Computed values

Calculations on Ru(0001) with adsorbed CCHCHO with optB88-vdW//rev-vdW-DF2 (remark: the same calculation in rev-vdW-DF2 missed its lab check) yield a ΔE_form with CH4, H2O and H2 gases as the energy reference of 2.65 eV.
Calculations on H atom adsorbed on Ir(111) at an O precoverage of 7.8 nm⁻² (1.03 nm² of surface per periodic cell) with RPBE//rev-vdW-DF2 (remark: the same calculation in rev-vdW-DF2 missed its lab check on clean surfaces) yield a formation energy relative to H2(g) of 0.06 eV and an E_ads − E_ads(clean surface), positive if weaker of 0.43 eV.